DFT results

r²SCAN with semicore states run on In2O3 with an amorphous structure, In atom (bonded to 5 O at 2.08 to 2.22 Å), non-defective cell, melt-quench realization 1 (remark: such values missed their lab check, which had only other elements; a learned potential made the glass) finished: quadrupole coupling C_Q of ¹¹⁵In = 268 MHz